Simulation summary

compound	case	theory	remark	result
(101) surface of α-cristobalite SiO2 with 4.9 Q³ silanols per nm²	reaction O-AlMeCl* + H → O-AlCl(CH2)* + H2 (hydrogen abstraction by a radical; following O-H* + AlMe2Cl → O-AlMeCl* + CH4; the grafted Al is bonded to one O and one OH of the surface), 1.63 nm² cell	rev-vdW-DF2//r2SCAN+rVV10	not checked against measurements; no other adsorption site was searched	pre-reaction adsorption energy (negative = energetically favorable) -0.07 eV
(111) surface of germanium with every outermost atom terminated by a single hydrogen atom	etch step (*Ge)Si(OH)3 + H2O(g) → *GeH + Si(OH)4(g) (H2O breaking the last Si-Ge back bond), 1.25 nm² cell	HSE06-D3(BJ)//r2SCAN+rVV10	not checked against measurements	energy of adsorption before reaction (negative = favourable) -0.47 eV; E_rxn (non-interacting products minus non-interacting reactants) -0.49 eV; ΔE_rxn from isolated reactants to adsorbed products (before desorption) -0.75 eV; desorption energy E_des of the volatile product 0.25 eV